First-principles data

compound	case	method	remark	lowest unoccupied level of the slab (after the step, with any gaseous product gone, relative to vacuum) [eV]
Ge(111):H (1 H per top Ge)	etch step (*Ge)SiHCl2 + HF(g) → *GeH + SiHCl2F(g) (HF breaking the last Si-Ge back bond), 1.25 nm² cell	r²SCAN+rVV10	its k-points omit Γ, so the gap may be too wide	-3.20
amorphous SiO2 with 4.1 × 10¹⁴ OH groups/cm²	reaction O-H* + O-Mg(EtCp)* → (O)2Mg* + EtCpH (later ligand exchange; following O-H* + Mg(EtCp)2 → O-Mg(EtCp)* + EtCpH; the grafted Mg is bonded to one O and one OH of the surface), 1.45 nm² cell	HSE06-D3(BJ)//r²SCAN+rVV10	one patch of a glass that a learned potential made	-3.03
otherwise clean 2×1-reconstructed Si(001) surface	reaction F* + H* → HF(g) (recombinative desorption) at neighbouring atoms of two dimers in one row (Si-F and Ge-H), 2.36 nm² cell	HSE06-D3(BJ)//r²SCAN+rVV10	its k-points omit Γ, so the gap may be too wide; the reference surface relaxed to a lower form	-4.53
Si(100)-2×1 slab with the dangling bond of every dimer atom saturated by one H	reaction Si-H* + Si3H8 → Si-SiH2(SiH3)* + SiH4 (ligand exchange on a hydrogen-ended surface), 1.18 nm² cell	HSE06-D3(BJ)//r²SCAN+rVV10	its k-points omit Γ, so the gap may be too wide	-3.37